Compound	Symmetry	Case	Method	Remark	Result
Al₂YLa	Fm3̄m	point defect Vac_Y×, 32-atom supercell, referenced to the pure elements	PET-MAD-S 1.6 (machine-learned potential)	-	energy of formation 2.45 eV
Pt₃Nb	I4/mmm	point defect Vac_Pt× (site 1 of 2), supercell size: 36 atoms	DFT (PBEsol)	-	density of states within about 0.4 eV of the Fermi energy 0.557 states/eV per atom
SbGaTe₃	P2₁/m	isolated sheet, 2-layer	HSE06+D3	doubtful: the cell may not be fully relaxed	calculated band-gap energy 0.63 eV
LaNi6Si4	P-6m2	In substituting for Si (9-fold site), 1 in 12	TM	-	density of states within about 0.4 eV of the Fermi energy 0.576 states/eV per atom
Pd₄RhY₅ (110)	P4/mmm	4.9-Å-thick slab	PET-OMat-S (machine-learned potential)	-	surface energy γ 0.90 J/m2
PtCaSr	F4̄3m	point defect Vac_Pt×, 48-atom supercell, referenced to the pure elements	SCAN+rVV10	doubtful: it includes the strain energy of another functional's geometry	energy of formation 2.68 eV
SnPbS₂	C2/m	-	DFT (PBEsol)	-	calculated HOMO-LUMO gap 0.000 eV
ZrAu2Ga	Fm-3m	-	SevenNet-0 (machine-learned potential)	without LO-TO splitting	highest phonon wavenumber at q = 0 (without LO–TO splitting) 121 cm-1